DFT results

Mn2Na4O5 in Fddd, no. 70 | r2SCAN+U and HSE06 | highest polar LO phonon frequency: 678 cm⁻¹
Ta2ZnO6 in Pbcn, no. 60 | r2SCAN | highest polar LO phonon frequency: 890 cm⁻¹
NiAg2SrF6 in P2_1/c, no. 14 | r2SCAN+U and HSE06 | highest polar LO phonon frequency: 467 cm⁻¹
Ba3BP3O12 in Ibca | r2SCAN | highest polar LO phonon frequency: 1191 cm⁻¹
NaH2AsO4·H2O in P2_1/m, no. 11 | r2SCAN and r2SCAN+rVV10 | highest polar LO phonon frequency: 3558 cm⁻¹
EuLiAsS3 in P2_1/c, no. 14 | PBEsol+U | highest polar LO phonon frequency: 393 cm⁻¹
SrNaBO3 in P2_1/c, no. 14 | r2SCAN | highest polar LO phonon frequency: 1365 cm⁻¹
C4H3Cl4O4Rb in P-1, no. 2 | r2SCAN and r2SCAN+rVV10 | highest polar LO phonon frequency: 3134 cm⁻¹
tarapacaite (CrK2O4) | r2SCAN | highest polar LO phonon frequency: 991 cm⁻¹
hexagonal perovskite Ta4Ba5O15 | r2SCAN | highest polar LO phonon frequency: 867 cm⁻¹
Ag2Ca3F8 in P2/m, no. 10 | r2SCAN | highest polar LO phonon frequency: 454 cm⁻¹
DySeO3Cl in Pnma, no. 62 | r2SCAN | highest polar LO phonon frequency: 909 cm⁻¹
FeNi2SbO6 in R3, no. 146 | r2SCAN+U and HSE06 | highest polar LO phonon frequency: 713 cm⁻¹
Cu(C4H4N2)(SCN) in P2_1, no. 4 | r2SCAN and r2SCAN+rVV10 | highest polar LO phonon frequency: 3210 cm⁻¹
FeCaF5 in P2_1/c, no. 14 | r2SCAN+U and HSE06 | highest polar LO phonon frequency: 662 cm⁻¹
SnCa2Se3 in P-3m1, no. 164 | r2SCAN and r2SCAN+rVV10 | highest polar LO phonon frequency: 258 cm⁻¹